First-principles data

| compound | symmetry | method | remark | heat of formation [eV atom⁻¹] |
|---|---|---|---|---|
| Ca<sub>3</sub>Re<sub>2</sub>O<sub>7</sub> (calcium rhenium oxide) | I4/mmm | HSE06 | doubtful: it includes the strain energy of another functional's geometry | -2.07 |
| Co2AuAl4 | Imm2 | r2SCAN+rVV10 | doubtful: it includes the strain energy of another functional's geometry | -0.20 |